DFT results

crystal  space group  case  theory  remark  result
C54-TiSi2(111) surface step Si3H8(a) → SiH3SiHSiH3(a) + H(a) (Si-terminated, 4.4 CH3CH(CH3)O/nm² preadsorbed)  -  1.36 nm² cell  RPBE//rev-vdW-DF2  the layer has a lower arrangement that the search missed; the surface itself rearranges; counts from the reactant's rearranged layer; the top may be too high, as its layer is in a higher form than the reactant's; the search may have missed a lower arrangement of the layer; it binds differently on the clean surface; the clean surface's value is doubtful  TS energy shift, covered minus clean surface, gas-referenced 3.15 eV
Al(CH3)3Cl* + Rh(CO)2* → Al(CH3)2Cl* + Rh(CH3)(CO)2* on Rh(100)  -  -  rev-vdW-DF2  this method missed its lab check; the path may rise further; a lower minimum lies just before the saddle; only an estimate, as no saddle converged; further bonds break past the saddle  ΔE‡ from the separately adsorbed reactants 0.32 eV
aluminum on the indium site near the interface of a-Al2O3 on a-In3GaZn2O8  -  0.7 Å into the amorphous In3GaZn2O8 from interface 1, at a site bonded to 5 O, Fermi level at the VBM of amorphous In3GaZn2O8, against fcc Al and tetragonal In  HSE06  one site in one model; a hybrid's energy for a metal is a doubtful reference; not checked against measurements  E^f (q = 0) -3.71 eV
amorphous In-Ga-Zn-O (In:Ga:Zn = 1:4:1)  -  Ga atom (bonded to 4 O; 2.47 Å from the defect) at interstitial H (charge -1; as a hydroxyl; nearest metals Ga at 2.5 Å, Ga at 2.7 Å, In at 2.7 Å, In at 2.7 Å and Zn at 2.8 Å)  r2SCAN  such values missed their lab check; a learned potential made the glass; metals trap two of the electrons, and in HSE06 such forms are almost never as stable as charge +1; includes a lasting rearrangement of the glass  ⁷¹Ga C_Q 10.7 MHz; EFG asymmetry parameter η 0.55
Mn adatom on a free-standing 1T-SnS2 monolayer containing a single top-layer S vacancy  -  at its deepest site  r2SCAN+rVV10  a lower state that displaces an atom of the sheet isn't counted  height above the mid-plane of the sheet -0.98 Å; Mn Bader charge 0.85 e; Hirshfeld spin population of Mn, N↑ − N↓ 2.96 μB; spin moment of the whole cell (N↑ − N↓) 3 μB; nearest-neighbour Mn–Sn distance 2.55 Å
α-BeO  -  fluorine-for-oxygen substitution, net spin 0 μB at charge -1 and 1 μB at charge -2  DD-r2SCAN  one charge is never the lowest (negative U); such barriers missed their lab check, and real ones can be far lower  classical thermal barrier for electron capture from the 1D configuration-coordinate model, starting charge state -1 0.10 eV; ΔE_b for e⁻ capture (Marcus), initial charge state -1 0.09 eV
amorphous In-Ga-Zn oxide (In:Ga:Zn = 3:2:1)  -  Ga atom (neighbours O at 1.92, 1.92, 1.93, 1.94 and 2.02 Å; nearest metal Zn at 3.11 Å; 4.55 Å from the defect) at an O vacancy with one H 2.8 Å away (charge 0; as H on metal; the missing O was bonded to 1 In, 1 Ga and 2 Zn; the metals nearest to the vacant site are Ga at 2.0 Å, In at 2.0 Å, Zn at 2.2 Å, Zn at 2.5 Å and In at 3.6 Å)  HSE06 on r2SCAN geometries  not checked against measurements; a learned potential made the glass; it may ionize in a larger cell; this method's Ga and In couplings were 30 to 70% too small in two measured radicals; the isotropic part lacks core polarization; this form is never the stable one in HSE06  A_iso(⁶⁹Ga) 102 MHz; principal value of A(⁶⁹Ga) with the smallest magnitude 97.0 MHz; principal ⁶⁹Ga HFCC (middle in magnitude) 98.0 MHz; principal ⁶⁹Ga HFCC (largest in magnitude) 111 MHz
amorphous Ga-Zn oxide (Ga:Zn = 5:1)  -  H atom (neighbours Ga at 1.57 Å (which has 3 O); nearest O at 2.26 and 2.42 Å) at an O vacancy with one H 2.5 Å away (charge 0; as H on metal; the missing O was bonded to 2 Ga and 1 Zn; the metals nearest to the vacant site are Ga at 1.7 Å, Ga at 1.8 Å, Zn at 2.4 Å, Ga at 2.9 Å and Ga at 3.1 Å)  HSE06 on r2SCAN geometries  a learned potential made the glass; this form is never the stable one in HSE06  s-orbital spin population in the atom's PAW sphere 0.001 electrons
bare rutile TiO2(110)  -  ordered monolayer of the carboxylic acid C5H10O2 (R-COOH → RCOO* + H*, R = butyl, H* on a surface anion), 5.23 molecules per nm², 2 per cell  rev-vdW-DF2  sensitive to the slab's thickness; not every molecule is bonded to the surface; protons moved, so the layer isn't quite the equation's product  number of gauche defects in the chains 0 per cell; mean number of surface anchoring bonds 1 per molecule; mean molecule–substrate oxygen–titanium bond distance 2.06 Å
GaN  -  molybdenum hopping between interstitial positions, path: the lowest for long-range travel within one plane, charge +2  HSE06  a rival form or path lies close; the supercell may bias an open shell's anisotropy; a loosely converged saddle; not checked against measurements  lowest principal value of the elastic dipole difference, saddle point minus orientation-averaged ground state (positive = expansive) 1.0 eV; middle principal value of the elastic dipole difference between the transition state and the orientational average of the ground state, positive for expansion 3.7 eV; largest principal value of the saddle-point elastic dipole tensor relative to the orientationally averaged ground-state dipole tensor (positive for lattice expansion) 14.4 eV
cubic C  Fd-3m  silicon-vacancy pair (Si_{C}–V_{C}), net spin 1 μB at charge +1 and 2 μB at charge 0  r2SCAN  one charge would lose its carrier to a band; such barriers missed their lab check, and real ones can be far lower  classical hole-capture energy barrier from the crossing of the configuration-coordinate curves, initial charge 0 0.03 eV
H-terminated Si(110) (one H per surface Si atom)  -  etch step (*Si)(*SiH)2Si• + C2F6(g) → (*Si)(*SiH)2SiF + CF3(CF2)(g) (the dangling bond taking F from C2F6), 1.25 nm² cell  transition-state theory on RPBE//r2SCAN+rVV10  r2SCAN+rVV10 missed its lab check on barriers; semilocal DFT tends to lower or remove radicals' barriers  log₁₀ of the barrier-crossing rate (s⁻¹ per free site) from the gas phase at 25 °C and 1 Torr -17.0; log₁₀ of the barrier-crossing rate (s⁻¹ per free site) from the gas phase at 250 °C and 1 Torr -8.7; log₁₀ of the barrier-crossing rate (s⁻¹ per free site) from the gas phase at 600 °C and 1 Torr -4.0
As2Se3 in the amorphous state  -  reaction As-As + HF → As-F + H-As of one molecule with one As-As bond, at one 2.46 Å bond picked as typical, with the attacked As bonded to 2 Se and 1 As, and the leaving As to 2 Se and 1 As at angles of 88° and 105° to the bond  r2SCAN+rVV10  this method missed its lab check on reaction energies; a learned potential made the glass  ΔE_rxn (vs. free molecule + empty glass, negative = favourable) 0.45 eV
interstitial F atom beneath the Al3Ti(110) surface with Al termination  -  the most weakly bound atom of an adsorbed layer of 5.7 F atoms/nm² (4 per cell), with the others left on the surface, most stable site up to 2.15 Å deep  rev-vdW-DF2  this method missed its lab check on pure metals  ΔE relative to on-surface F 1.69 eV
tetragonal SnO  P4/nmm  litharge structure, in tension along [001], other stresses relaxed  r2SCAN+rVV10  -  lateral strain normal to both the tensile axis and [100] at 1% elongation -0.1 %; lateral strain normal to both the tensile axis and [100] at 2.5% elongation -0.2 %; lateral strain normal to both the tensile axis and [100] at 5% elongation -0.3 %; lateral strain normal to both the tensile axis and [100] at 5.6% elongation -0.3 %; lateral strain normal to both the tensile axis and [100] at 6.2% elongation -0.4 %; lateral strain normal to both the tensile axis and [100] at 7.5% elongation -0.4 %
Ge dangling bond back-bonded to three O atoms near the GeO2/Ge(111) interface  -  5.9 Å into the amorphous GeO2 from interface 2, Fermi level at the VBM of Ge, against H2 molecules  r2SCAN  one site in one model; its depth differs with its charge; not checked against measurements  defect formation energy with the hydrogen-passivated site as the starting structure, charge +1 1.15 eV